Within PET-OMat-S (machine-learned potential), MnGa2S2Se2 (P1, no. 1) is found to have an enthalpy of formation of -0.62 eV atom⁻¹. Within vdW-DF-cx, BaCuPb2 (Cmcm, no. 63) is found to have an enthalpy of formation of -0.31 eV atom⁻¹. Ag7Pd2 (I4/mmm) was studied in PET-OMat-S (machine-learned potential), where its enthalpy of formation equals -0.04 eV atom⁻¹. FeSc2Si2 (Immm, no. 71) was studied in GGA-PBEsol, where its enthalpy of formation equals -0.80 eV atom⁻¹.